Task: estimate the DFT (PBEsol) result for $\mathrm{v_{Ti}}$-mediated $\mathrm{Mo_{Ti}}$ diffusion in alpha-titanium (path: the lowest for long-range travel) (remark: a rival form or path lies close; this method missed its lab check).
Answer: migration volume (positive if pressure raises the barrier) -1.5 Å³, slope of the migration barrier with tensile biaxial strain in the (001) plane 55 meV/%, slope of the migration barrier with tensile strain under uniaxial stress along [100] (minimum over orientations) 10 meV/% and slope of the migration barrier with tensile strain under uniaxial stress along [100] (maximum over orientations) 28 meV/%

Q: What does PBEsol on rescaled r2SCAN geometries give for C bound to the Al vacancy in tetragonal TiAl$_{3}$ (titanium trialuminide) (I4/mmm) (most favorable of the nonequivalent Al sites, C surrounded by 2 Ti and 3 Al atoms) (remark: not checked against measurements)?
A: The binding energy of interstitial C to the vacancy (positive if they attract, without zero-point energy) is 0.47 eV and the binding energy of interstitial C to the vacancy (positive if they attract, with zero-point energy from r2SCAN) is 0.48 eV.

Task: estimate the ωB97M-V//ωB97X-D3(BJ) result for dissociative electron attachment to gas-phase SiHFBr$_{2}$ yielding SiHBr$_{2}$⁻ + F (remark: not checked against measurements).
Answer: thermochemical threshold energy at 0 K 3.88 eV

Q: What does PBEsol on HSE06 geometries give for the complex formed by a C dopant on an O site and a missing O atom in monoclinic zirconia (P2$_{1}$/c) (q = +1, S = 1/2, 4-fold and 3-fold coordinated O sites with mean Zr–O distances of 2.21 and 2.09 Å, approximate C1 symmetry) (remark: this charge is never the stable one)?
A: The net spin on all the C atoms is 0.62 electrons, the net spin on all the O atoms is 0.25 electrons and the net spin on all the Zr atoms is 0.12 electrons.

Q: What does r2SCAN meta-GGA give for fluorine incorporated in place of oxygen in an amorphous Ga-Zn-O network (Ga-to-Zn ratio of 2 to 1) (net charge +1, twofold-coordinated fluoride, Ga–F = 1.86 Å, Zn–F = 2.16 Å) (remark: a learned potential made the glass)?
A: The highest harmonic wavenumber of the defect's atoms, with the host held is 452 cm-1 and the Bader charge of that F is -0.79 e.

Task: estimate the scalar-relativistic PBE0 result for an isolated pair of neutral Ge and Pd atoms (lowest electronic state found, relative to the separate atoms) (remark: not checked against measurements).
Answer: interaction energy (1.3 Å apart) 37.31 eV, interaction energy (1.4 Å apart) 22.00 eV, interaction energy (1.5 Å apart) 12.29 eV, interaction energy (1.6 Å apart) 6.185 eV, interaction energy (1.8 Å apart) 0.022 eV and interaction energy (2 Å apart) -2.107 eV

Q: What does optB88-vdW//rev-vdW-DF2 give for cyclo[C(CH$_{2}$)CHCHCHCH]_ad + O_ad → cyclo[C(CH)CHCHCHCH]_ad + OH_ad on the (211) surface of Rh (remark: the same calculation in rev-vdW-DF2 missed its lab check)?
A: The activation barrier from the separately adsorbed reactants is 1.28 eV.

Task: estimate the RPBE on PBEsol geometries result for Cu-site P impurity at the edge dislocation (b = 1/2⟨110⟩) in cubic Cu (copper) (Fm-3m) (b = 1/2⟨110⟩, line direction ⟨112⟩, slip plane (111), defect spacing of 8.7 Å along the line) (remark: the same calculation in r2SCAN missed its lab check).
Answer: binding energy to the dislocation (positive if they attract) 0.25 eV

Q: What does DFT-LDA give for a parallel bilayer of CdI2-type PbCl2 on InSe sliding from AbbA BcA to AbbA CaB stacking (anion positions in capital letters, lowest plane first, strained to remove the lattice mismatch) (remark: not checked against measurements)?
A: The lattice constant is 4.011 Å, the change in the electrostatic potential step (vacuum above minus below) is -64.2 mV, the switchable 2D polarization (half the magnitude of the change in the vertical dipole per area) is 0.284 pC/m, the sliding barrier (out of AbbA CaB stacking) is 25.16 meV per unit cell, the sliding barrier per area (out of AbbA CaB stacking) is 1.805 meV/Å² and the sliding barrier (out of AbbA BcA stacking) is 14.73 meV per unit cell.

Q: What does r2SCAN-D4//ωB97X-D3(BJ) give for the electron-attachment-induced cleavage of vapor-phase VF$_{4}$ into neutral VF$_{3}$ and the atomic fluorine anion (remark: not checked against measurements; a structure keeps a stray imaginary mode)?
A: The thermochemical threshold energy at 0 K is 1.77 eV.

Q: What does ωB97M-V//ωB97X-D3(BJ) give for the reaction SiFBrI$_{2}$(g) + e⁻ → SiFBrI⁺(g) + I(g) + 2e⁻ (remark: not checked against measurements)?
A: The thermochemical threshold energy at 0 K is 10.69 eV.

Task: estimate the harmonic transition-state theory on optB88-vdW//rev-vdW-DF2 result for the dissociation of adsorbed SiClN(CH$_{3}$)$_{2}$ into adsorbed SiN(CH$_{3}$)$_{2}$ and Cl on Si/Ti-terminated C54 TiSi$_{2}$(131) (a < b < c setting) (remark: the same calculation in rev-vdW-DF2 missed its lab check on barriers; no saddle, as the path falls straight to the products; a reactant or product has no intact minimum).
Answer: log10 of the backward rate constant in s⁻¹ (300 °C, per site at unit coverages) 7.4